Within r2SCAN+rVV10, a Zr atom (bonded to 4 Cl, and to 2 N of the surface) of intact adsorbed ZrCl4 on bare AlN(10-10) (coverage 1.08 per nm²) is found to have a shortest bond length Zr-Cl of 2.63 Å, a longest bond length Zr-Cl of 2.69 Å, a bond length Zr-N (to the surface) of 2.09 Å and a height above the adsorbate-free surface's top heavy atom of 1.5 Å. A Zr atom (in Cl3Zr; bonded to 3 Cl, and to 2 O of the surface) of the adsorbed product of the step O-H* + ZrCl4 → O-ZrCl3* + HCl on hydroxylated w-ZnO(0001) with a bridging OH coverage of 5.6 nm⁻² (adsorbed at a surface density of 0.92 × 10¹⁴ per cm²) was studied in r2SCAN+rVV10 (remark: the slab has an unscreened polarization field; the product may have lower forms), where its shortest bond length Zr-Cl equals 2.38 Å, its longest bond length Zr-Cl equals 2.65 Å, its shortest bond length Zr-O (to the surface) equals 1.83 Å, its longest bond length Zr-O (to the surface) equals 2.05 Å and its height above the adsorbate-free surface's top heavy atom equals 1.5 Å.